{"formula": "polar Pca2₁ phase of Hf₀.₅Zr₀.₅O₂ with 6.25 cat.% Sc and compensating vacancies on 1.56% of O sites", "case": "ε = +2% (biaxial), (111) film, Hf₁₅Zr₁₅Sc₂O₆₃ SQS supercell, uniform P reversal, oxygen moving across the cation planes via a Pbcm structure", "xc": "r2SCAN+rVV10", "remark": "this method missed its lab check; real films switch at far lower fields", "ideal coercive field from the steepest point of the switching energy profile, forward [MV/cm]": 17.3, "intrinsic Ec from the steepest slope of the path (backward) [MV/cm]": 17.4}
{"formula": "gas-phase reaction SiH3(Me-amd) → SiH3 + Me-amd", "case": "Me-amd: N,N'-dimethylacetamidinato", "xc": "CCSD(T)//PBE0-D3(BJ)", "remark": "not checked against measurements; the program warned about an electronic state", "BDE at 298 K [kJ mol⁻¹]": 400.4}
{"formula": "clean Si(001)-2×1", "case": "band of the rock of SiH2 bonded to two Si (mixed with the wag of H bonded to two Si; motion of the slab's own bonds; one mode per cell) at the reacting site after the step Si2H6(g) → Si2H5* + H* (at the two atoms of one dimer (bare Si and bare Si)), 2.4 nm² cell", "xc": "GGA-PBEsol", "remark": "the product may have lower forms", "harmonic frequency [cm⁻¹]": 463}
{"formula": "isolated neutral F–Sr atom pair", "case": "pair energy minus the sum of the isolated-atom energies, lowest state found", "xc": "scalar-relativistic CCSD(T)", "remark": "not checked against measurements", "energy relative to the separated atoms at R = 1 Å [eV]": 50.18, "energy relative to the separated atoms at R = 1.1 Å [eV]": 30.52, "energy relative to the separated atoms at R = 1.2 Å [eV]": 18.29, "energy relative to the separated atoms at R = 1.3 Å [eV]": 10.20, "energy relative to the separated atoms at R = 1.4 Å [eV]": 4.645, "energy relative to the separated atoms at R = 1.5 Å [eV]": 0.813}
{"formula": "m-ZrO₂", "case": "complex of C at the O position and H at an interstitial site, charge -1, on the O site with 4 Zr at 2.15 to 2.27 Å, atom: Zr with 6 O at 2.04 to 2.34 Å, 1 C at 2.19 Å and 1 H at 2.22 Å, 2.2 Å from the defect", "xc": "HSE06 ΔSCF on r2SCAN geometries", "remark": "such values missed their lab check, which had only other elements", "Zr 3d core-level binding energy shift from the defect-free crystal [eV]": -1.04}
{"formula": "*Ti(C₂H₅)Br₃ → *Ti(C₂H₄)Br₃ + *H on Al₃Ti(110) (Al-terminated)", "xc": "rev-vdW-DF2", "d(C–H) at the transition state for the bond being cleaved [angstrom]": 1.64, "rigid-slab imaginary frequency at the first-order saddle point, given as a positive number [cm⁻¹]": 1281, "Bader charge on the adsorbate in the transition state (net) [e]": -2.34, "zero-point energy contribution to the forward activation barrier [eV]": -0.20}
{"formula": "oxygen vacancy near the Al₂O₃/GaN(0001) interface", "case": "Ga-face (0001) GaN/a-Al₂O₃ interface 1, 0.8 Å into the Al₂O₃", "xc": "HSE", "remark": "one site in one model; a metastable level; this method missed its lab check", "+1/0 CTL relative to the GaN VBM [eV]": 1.82}
{"formula": "CH₂CNH* dissociation to CH₂CN* + H* at the (111) surface of copper", "xc": "r2SCAN+rVV10//rev-vdW-DF2", "remark": "the same calculation in rev-vdW-DF2 missed its lab check", "energy barrier for the surface reaction from the adsorbed initial state [eV]": 0.97, "transition-state energy referenced to the vapor-phase reactant [eV]": -0.22}
{"formula": "TaSi2", "sg": "P6222", "case": "Nb on Ta's site at the stacking fault on (0001), with a shift of 1/6[2-1-10]", "xc": "r²SCAN", "Bader charge of Nb at the site nearest the fault plane [e]": 0.89, "nearest-neighbour distance of Nb at the site closest to the fault plane [angstrom]": 2.635, "Bader charge on Nb in the bulk-like region far from the fault [e]": 0.90, "shortest interatomic distance to Nb at a site far from the fault [angstrom]": 2.604, "relaxation volume at a bulk-like site far from the fault plane [Å³]": 0.4}
{"formula": "NbSi₂(10-12) slab with one Cu atom substituted at the Nb site 1.2 Å below its Si-terminated surface", "xc": "r2SCAN+rVV10 on rescaled rev-vdW-DF2 geometries", "remark": "the same calculation in rev-vdW-DF2 missed its lab check on pure metals", "reaction energy ΔE for host + Cu(s) → Cu-substituted host + Nb(s) [eV]": 1.95, "energy of segregation from the corresponding site 4.1 Å deep to this site (negative if favorable) [eV]": -1.69}
{"formula": "substitutional Ta at the Cu site 3.5 Å below the Al-terminated θ-CuAl₂(001) surface", "xc": "rev-vdW-DF2", "remark": "a whole plane shifted sideways, so it may depend on the slab's size", "vertical offset of Ta above the highest atoms of the clean substrate [angstrom]": -3.07, "displacement Δr of Ta from its nominal lattice site [angstrom]": 0.52, "Ta–Al nearest-neighbour distance [angstrom]": 2.62, "Ta–Cu nearest-neighbour distance [angstrom]": 2.78, "partial charge on Ta from Bader analysis [e]": -0.82, "greatest distance moved by a host atom [angstrom]": 1.31}
{"formula": "interstitial B at the Si-terminated CoSi₂(111)/Si-terminated 3C-SiC(111) coincidence interface", "case": "areal solute density 1/1.10 nm⁻², commensurate 9:13 surface cells, θ = 13.9°, ε(SiC) = 1.5%, 1.5%", "xc": "r²SCAN", "remark": "not checked against measurements; an idealized interface, with no sites tried inside the SiC; includes a transfer of charge that parted faces wouldn't have", "E_seg^FS, interstitial solute from bulk CoSi₂ to the SiC fracture surface (negative = bound) [eV]": -3.01}
{"formula": "isolated neutral Co–Hf atom pair", "case": "lowest electronic state identified", "xc": "scalar-relativistic r2SCAN", "ε_HOMO(R = 1.3 Å) [eV]": -3.36, "ε_HOMO(R = 1.4 Å) [eV]": -3.40, "ε_HOMO(R = 1.5 Å) [eV]": -3.44, "ε_HOMO(R = 1.6 Å) [eV]": -3.48, "ε_HOMO(R = 1.8 Å) [eV]": -3.61, "ε_HOMO(R = 2 Å) [eV]": -3.77}
{"formula": "InGaZnO₄ (amorphous, low density, 5.53 g/cm³)", "case": "Zn atom (bonded to 4 O; 3.59 Å from the defect) at an O vacancy (charge 0; the missing O was bonded to 2 In and 2 Zn; nearest metals In at 1.6 Å, In at 1.9 Å, Zn at 2.4 Å, Zn at 3.1 Å and Ga at 3.6 Å)", "xc": "r²SCAN", "remark": "not checked against measurements; a learned potential made the glass; with the core hole its sign may differ", "Zn 1s binding energy shift in the initial-state approximation, relative to the Zn mean in the pristine film [eV]": 0.57, "initial-state contribution to the Zn 1s binding energy shift, referenced to the same atom with no defect present [eV]": 0.21}
{"formula": "amorphous Ir65B35", "case": "melt-quenched, atoms at rest", "xc": "r2SCAN + Kubo-Greenwood on PBEsol geometries", "remark": "this method missed its lab check on glasses; a learned potential made the glass", "ρ_res [μΩ·cm]": 139}
{"formula": "rock-salt ZnO", "case": "stress-free, space group Fm-3m, pseudocubic axes a ≤ b ≤ c, single domain at 0 K and fixed strain", "xc": "GGA-PBEsol", "remark": "this method missed its lab check; the relaxation didn't fully converge; the gap is narrow, which makes responses unsure", "static dielectric constant along a": 26.1, "εb(0)": 26.1, "c-axis static κ": 26.1}